Calculated properties

At the DFT-PBEsol level, KNa2AsS4 in I-42m, No. 121 shows a static permittivity of 8.9.

According to Stillinger-Weber (force field), Cd5S2SeTe2 in R3m, No. 160 has a lowest optical phonon at the zone centre (negative if imaginary) of 37.36 cm⁻¹.

At the MACE-MPA-0 (machine-learned potential) level, NaAlTe2 in R-3m shows a volume of 27.1 Å³/atom.

According to vdW-DF3-opt2, SiGeS2 in Cm, No. 8 has an energy of mixing from SiS and GeS in the Cmc21 structure of 14.66 meV/atom.